Calculated properties

When an O atom (of a hydroxyl; neighbours Zn at 2.02 Å (which has 4 O), In at 2.29 Å (6 O), Zn at 2.32 Å (5 O); H at 0.970 Å; 0.97 Å from the defect) at interstitial H (charge +1; as a hydroxyl; nearest metals Zn at 2.3 Å, Zn at 2.6 Å, Zn at 2.7 Å, In at 2.8 Å and In at 2.8 Å) in amorphous In-Ga-Zn oxide (In:Ga:Zn = 4:2:3) (1 eV broadening, energy scale calibrated to ZnO's measured peak) is calculated with r²SCAN with a full core hole (remark: such values missed their lab check; a learned potential made the glass), the onset of the O K-edge absorption (where the cross-section reaches 0.25 Mb) is 533.13 eV, the centroid of the O K-edge absorption (over 528 to 548 eV) is 539.18 eV, the peak energy of the O K-edge absorption (1st of 3 peaks) is 535.1 eV, the peak energy of the O K-edge absorption (2nd of 3 peaks) is 539.7 eV and the peak energy of the O K-edge absorption (3rd of 3 peaks) is 542.5 eV.

We ran optB88-vdW//rev-vdW-DF2 on the reaction H2* → 2 H* on Ru(0001) precovered with 1.3 PhEt per nm² (1.59 nm² cell, PhEt: ethylbenzene) (remark: the same calculation in rev-vdW-DF2 missed its lab check on clean surfaces' barriers; the clean surface's cell may differ in width) and found that its energy of the transition state less that on the clean surface, both relative to the gas is 0.06 eV.

When an N dangling bond (backed by three Ga) with S in place of the N near the interface of Al2O3 on GaN(0001) (1.3 Å into the GaN from interface 2, the N face, (000-1), of GaN against Al2O3) is calculated with HISS (remark: one site in one model; shallow levels aren't counted), the stable charge across the gap of GaN is 0.00 e.

We ran scalar-relativistic PBE0 on a single gas-phase pair of neutral C and Y atoms (lowest electronic state found, relative to the separate atoms) (remark: not checked against measurements) and found that its interaction energy (0.125 Å apart) is 10890.5 eV, its interaction energy (0.15 Å apart) is 7854.9 eV, its interaction energy (0.2 Å apart) is 4569.2 eV, its interaction energy (0.25 Å apart) is 2963.7 eV, its interaction energy (0.3 Å apart) is 1998.4 eV and its interaction energy (0.35 Å apart) is 1372.7 eV.

When a C atom (in C2H5; bonded to 2 H and C, and to Si of the surface) of reacted AlEt3 (split into C4H10Al (on O) and C2H5 (on Si)) on dried amorphous SiO2, with strained, exposed Si and 1.4 free OH per nm² (coverage 0.69 per nm²) is calculated with r²SCAN+rVV10 (remark: one small patch, and a learned potential made the glass; the surface is metastable, as it has a lower form; other products may be lower), the bond length C-H is 1.10 Å, the bond length C-C is 1.53 Å, the bond length C-Si (to the surface) is 1.84 Å and the height above the adsorbate-free surface's top heavy atom is 0.1 Å.

When a rearranged form of bare β-Ga2O3(010), after replacing 5.1 O per nm² by S (1.37 nm² cell) is calculated with HSE06//r²SCAN+rVV10, the highest occupied level of the slab's upper half (relative to vacuum) is -7.36 eV and the lowest unoccupied level of the slab's upper half (relative to vacuum) is -3.95 eV.

We ran BEEF-vdW on rev-vdW-DF2 geometries on an ordered monolayer of the thiol C11H24S (R-SH → RS* + ½ H2, R = undecyl) on bare Cu(111) surface (3.64 molecules per nm², 1 per cell) (remark: this kind of calculation missed its lab check; without the metal adatoms that real thiolates bind; such changes were mostly too negative) and found that its change in work function on coating is -0.88 eV.

When the dissociation of adsorbed Ti(NH)Br₄ into adsorbed Ti(NH)Br₃ and Br on the N/Ti-terminated TiN(100) surface is calculated with harmonic transition-state theory on rev-vdW-DF2 (remark: this method missed its lab check on barriers), the log10 of the forward rate constant in s⁻¹ (200 °C) is 8.6, the log10 of the forward rate constant in s⁻¹ (300 °C) is 9.3, the log10 of the forward rate constant in s⁻¹ (400 °C) is 9.8 and the log10 of the backward rate constant in s⁻¹ (300 °C, per site at unit coverages) is 1.4.

We ran r²SCAN+rVV10 on atomic O adsorbed on 4H-SiC(0001), with one H on each top Si atom (coverage 1.02 per nm²) (remark: at best metastable, as a reacted form is lower in r2SCAN+rVV10; a bond of the surface opens) and found that its deformation energy of the surface is 2.68 eV, its interaction energy of the deformed adsorbate and surface is -5.97 eV, its nonlocal dispersion term of the adsorption energy is -0.09 eV, its zero-point energy change on adsorption is 0.10 eV and its highest harmonic wavenumber of the adsorbate is 1060 cm-1.

When monoclinic (P21/c) Hf0.5Zr0.5O2 with Ge on 3.12% of the cation sites and uncompensated vacancies on 1.56% of the O sites (stress-free, one quasi-random Zr16Hf15GeO63 cell) is calculated with r²SCAN+rVV10, the monoclinic angle is 99.0 degrees and the volume per cation site is 34.71 Å³.

We ran RPBE on rescaled r²SCAN geometries on a free-standing (110) nanofilm (thickness 1.9 nm) of AlRu (Pm3̄m) (9 atomic layers) (remark: functionals differ widely on its moments) and found that its density of states at the Fermi level is 0.951 states/(eV atom).

We ran B2GP-PLYP-D3(BJ)//ωB97X-D3(BJ) on the capture of a free electron by vapor-phase GeCl(OH)₂ with dissociation to GeCl(OH)⁻ + OH (remark: not checked against measurements) and found that its thermochemical threshold energy at 0 K is 1.34 eV.

We ran RPBE//rev-vdW-DF2 on Al(CH₃CH(CH₂)CH₃)(acac)* → Al(acac)* + CH₃CH(CH₂)CH₃* on the Al/Co-terminated CoAl(110) surface (acac: acetylacetonate) (remark: the program warned about an electronic state; an earlier saddle may be higher) and found that its activation barrier from the adsorbed reactant is 0.07 eV.

We ran r²SCAN-D4/SMD//B3LYP-D4 on the aqueous cleavage of the Ta-O bond of TaO(OH)2-OTaO(OH)2 (a cluster model of Ta2O5) by HF2⁻ (3 further explicit waters, etchant at 1 mol/L, a path on which the metal first binds the new group) (remark: this method missed its lab check; no saddle was found, so a constrained structure stands in for it; includes the metal's uptake of water; the metal may hold too few waters; forms with a further bridge, which can be much lower, were left out) and found that its Gibbs energy of the fourth transition state relative to the separated reactants (Ta-O breaks, 25 °C) is -77.1 kJ/mol.

We ran r²SCAN+rVV10 on Sc-doped wurtzite GaN with Sc on 33.3% of cation sites ((0001) film at 0% biaxial strain, one quasi-random Ga32Sc16N48 cell) (remark: not checked against measurements) and found that its longitudinal sound speed along c at open circuit is 7.12 km/s.

We ran r²SCAN+rVV10 on the etch step SOCl2(g) → Cl (on 1 Hf) + SOCl (on 2 Hf and 1 O) (SOCl2 breaking its S-Cl bond) on bare monoclinic HfO2(-111) (1.31 nm² cell) and found that its zero-point correction to the reaction energy (from the separated reactants to the product) is 0.04 eV.